Calculated properties

| crystal | system | theory | remark | result |
|---|---|---|---|---|
| β-phase Si3N4 (0001) surface functionalized with NH2 at 6.0 groups/nm² and NH at 6.0 groups/nm² | etch step (*N)2(*NH)Si(CF3) + HCl(g) → (*N)2(*NH)SiCl + CHF3(g) (HCl replacing CF3), 1.50 nm² cell | r2SCAN+rVV10 | - | position of the slab's highest filled level prior to reaction, with the vacuum level set to zero -4.63 eV; position of the slab's lowest empty level prior to reaction, with the vacuum level set to zero -0.63 eV; Δμ_z per cell (TS − initial surface, z pointing out of the surface) -0.59 e Å |
| amorphous SiO2 with 4.1 Si-CH3 per nm² | etch step (*O)2Si(CH3)2 + HF(g) + H2O(g) → (*O)2SiF(CH3) + CH4(g) + H2O(g) (HF replacing CH3, with H2O as the proton's relay), at the Si that starts bonded to O at 1.64, O at 1.65, C at 1.84 and C at 1.85 Å, whose 1.85 Å bond breaks, 1.45 nm² cell | r2SCAN+rVV10 | one patch of a glass that a learned potential made; one site of one small amorphous model | position of the slab's highest filled level prior to reaction, with the vacuum level set to zero -7.25 eV; position of the slab's lowest empty level prior to reaction, with the vacuum level set to zero -1.11 eV; Δμ_z per cell (TS − initial surface, z pointing out of the surface) 0.05 e Å |
| (110)-oriented silicon in which every top surface atom carries one H atom | etch step (*Si)(*SiH)2SiF + H2O(g) → (*Si)(*SiH)SiF(OH) + *SiH2 (H2O breaking the Si-Si chain bond), 1.25 nm² cell | r2SCAN+rVV10 | its k-points omit Γ, so the gap may be too wide | position of the slab's highest filled level prior to reaction, with the vacuum level set to zero -5.45 eV; position of the slab's lowest empty level prior to reaction, with the vacuum level set to zero -3.37 eV |
| a-Al2O3 (7.2 OH/nm²) | full inhibitor layer of (dimethylamino)dimethyl(3,3,3-trifluoropropyl)silane (bound by SiMe2(C2H4CF3)(NMe2) + H* → SiC5H10F3* + C2H7N), 1.11 nm² cell, 1.8 molecules per nm² | r2SCAN+rVV10 | one patch of a glass that a learned potential made; the slab has a lower form | HOMO level of the slab relative to vacuum -6.48 eV; E_LUMO of the slab relative to E_vac -1.91 eV |
| monoclinic HfO2(001) (aminated, bridging NH2: 3.8 nm⁻², bridging OH: 3.8 nm⁻²) | 1.06 nm² cell | r2SCAN+rVV10 | the slab has a lower form | HOMO level of the slab relative to vacuum -6.02 eV; E_LUMO of the slab relative to E_vac -1.75 eV |
| Si0.5Ge0.5(100)-(2×1), with one H on each dimer atom | etch step F2(g) → F (on a further Si) + F (on the site's own Si), with the surface's Ge-Si (the named bond) parted (the first reaction of F2 near the Si-Ge back bond of (*Ge)2(*GeH)SiH), at a site with one Ge that starts bonded to Si at 2.39, Si at 2.40, Si at 2.44 and Ge at 2.45 Å, 1.22 nm² cell | r2SCAN+rVV10 | its k-points omit Γ, so the gap may be too wide; one random arrangement of the alloy | position of the slab's highest filled level prior to reaction, with the vacuum level set to zero -5.06 eV; position of the slab's lowest empty level prior to reaction, with the vacuum level set to zero -3.38 eV |
| (111)-oriented germanium in which every top surface atom carries one H atom | etch step (*Ge)3GeF + HF(g) + H2O(g) → (*Ge)2GeF2 + *GeH + H2O(g) (HF breaking the Ge-Ge back bond, with H2O as the proton's relay), 1.25 nm² cell | r2SCAN+rVV10 | its k-points omit Γ, so the gap may be too wide | position of the slab's highest filled level prior to reaction, with the vacuum level set to zero -4.99 eV; position of the slab's lowest empty level prior to reaction, with the vacuum level set to zero -3.50 eV; highest occupied eigenvalue of the reacted slab, referenced to the vacuum level, with no gas-phase products present -5.20 eV |
| TiO2 (anatase) (101) surface, clean before treatment, with O loss of 3.4 atoms/nm² compensated by 2 F per lost O | 1.16 nm² cell | r2SCAN+rVV10 | - | slab VBM vs. vacuum -9.06 eV; conduction band edge position of the slab vs. vacuum -6.31 eV |
| bare rutile SnO2(110) | 1.29 nm² cell | HSE06-D3(BJ)//r2SCAN+rVV10 | sensitive to the slab's thickness | slab VBM vs. vacuum -8.65 eV; conduction band edge position of the slab vs. vacuum -6.22 eV |
| Cu2O(100) surface bearing 5.6 bridging OH groups per nm², representing the native oxide of copper | inhibitor layer of acetic acid (bound by AcOH + OH* → C2H3O2* + H2O), 1.43 nm² cell, 0.7 molecules per nm² | r2SCAN+rVV10 | - | HOMO level of the slab relative to vacuum -4.24 eV; E_LUMO of the slab relative to E_vac -3.09 eV |
| AlN(10-10) surface with one NH2 bonded to each topmost Al atom and one H to each topmost N atom | reaction N-AlMeCl* + NH2 → N-AlCl(CH2)* + NH3 (hydrogen abstraction by a radical; following N-H* + AlMe2Cl → N-AlMeCl* + CH4; the grafted Al is bonded to one N and one NH2 of the surface), 0.93 nm² cell | r2SCAN+rVV10 | - | E_HOMO (slab, vs. vacuum, after reaction, any gas product removed) -5.74 eV; lowest unoccupied energy level of the product slab with respect to vacuum, without any gaseous by-product -2.94 eV; Δμ_z per cell (z outward, surface after the step minus surface before, any gaseous product removed) 0.00 e Å |
| 1L-MoS2 after S → 2 O exchange at 2.9 S sites per nm² | 1.40 nm² cell | r2SCAN+rVV10 | a rebuilt layer, which a real surface needn't reach; this coverage is unstable against its neighbours, or a lower structure was missed | slab VBM vs. vacuum -5.90 eV; conduction band edge position of the slab vs. vacuum -5.63 eV |